| crystal | case | theory | remark | Pd 3d5/2 binding energy (referenced to the Fermi level, calibrated to one measured line) [eV] | XPS chemical shift of Pd 3d5/2 from the substrate component [eV] |
|---|---|---|---|---|---|
| bare Pd(111) | surface Pd atom (bonded to 9 Pd, and to Cl of the adsorbate; level with the adsorbate-free surface's top heavy atom; one of 2 alike) beside reacted HCl (split into Cl (on Pd) and H (on Pd)), coverage 0.95 per nm² | PBEsol ΔSCF on r2SCAN+rVV10 geometries | other products may be lower | 335.01 | -0.07 |